r2SCAN ΔSCF on r2SCAN+rVV10 geometries gives a surface Hf atom (bonded to 6 O, and to O of the adsorbate; 2.0 Å below the adsorbate-free surface's top heavy atom) beside intact adsorbed MoO2Cl2 on hydroxylated (-111) surface of monoclinic HfO2 (2.3 terminal OH/nm², 2.3 bridging OH/nm², 2.3 H2O/nm²) (coverage = 0.76/nm2) (remark: its lab check passed, but had no case like this; a bond of the surface opens; less sure for a transition metal in a compound) a core-level Hf 4f7/2 binding-energy shift (relative to the substrate's own line) of 0.22 eV, an initial-state part of the Hf 4f7/2 shift (relative to the substrate's own line) of 0.14 eV and a final-state (screening) part of the Hf 4f7/2 shift (relative to the substrate's own line) of 0.08 eV.